First-principles data

Formula	Space group	System	Method	Remark	Result
baddeleyite-type HfO₂	-	Cuᵢ-La_Hf associate, total magnetic moment 1 μB for q = +1 and 0 μB for q = 0	r2SCAN + one-dimensional multiphonon theory with HSE06 coupling	one vibration describes it poorly; other routes probably dominate; such values missed their lab check badly, and real capture can be far faster	electron capture cross section by direct multiphonon emission at room temperature for the defect in charge state +1 1.3e-20 cm²
Si	-	Siᵢ-Ge_Si associate, total spin moment of 1 μB in the +1 charge state and 0 μB in the 0 charge state, with a metastable structure in the 0 charge state	r2SCAN + one-dimensional multiphonon theory with HSE06 coupling	one charge is never the lowest (negative U); it has rearranged away from the named sites; the carrier changes its orbital on the way; one vibration describes it poorly; from an extrapolated curve; such values missed their lab check badly, and real capture can be far faster	direct multiphonon hole capture cross-section at room temperature, charge state 0 9.5e-15 cm²
4H-SiC	No. 186	Mg_Si-B_C associate, in the hh configuration (C on h, Si on h), M = 0 μB (q = +3) and 1 μB (q = +2), metastable structure at q = +2	HISS + one-dimensional multiphonon theory with HSE06 coupling	it has rearranged away from the named sites; the same atoms are lower as another defect; one charge is never the lowest (negative U); the repulsion is overstated; such values missed their lab check badly, and real capture can be far faster	direct multiphonon hole capture cross-section at room temperature, charge state +2 3.3e-23 cm²
rutile TiO₂	-	Rh_Ti center, magnetic moment 2 μB in charge state +1 and 1 μB in charge state 0, metastable configuration in charge states +1 and 0	r2SCAN + one-dimensional multiphonon theory with HSE06 coupling	depends on the cell's size; the host also self-traps holes; other routes probably dominate; such values missed their lab check badly, and real capture can be far faster	direct multiphonon hole capture cross-section at room temperature, charge state 0 2.3e-17 cm²